HISS gives V_O–N complex near the a-SiO2/a-InGaZnO4 interface (z = 2.2 Å into amorphous InGaZnO4, with z = 0 at interface 2) (remark: one site in one model; a metastable level in HSE06; the glass itself may hold the carrier; includes a wider rearrangement of the stack; an unsure charge correction; the same calculation in HSE06 missed its lab check) an E(+2/+1) − E_V, with E_V of amorphous InGaZnO4 of 2.57 eV.
TASK gives O-site N near the a-Al2O3/a-InGaZnO4 interface (0.6 Å from interface 2 in a-InGaZnO4, coordinated by 1 Al, 1 Ga and 1 In) (remark: one site in one model; the glass itself may hold the carrier; not converged with the cell's size; the same calculation in HSE06 missed its lab check) an E(+1/0) − E_V, with E_V of amorphous InGaZnO4 of 0.95 eV.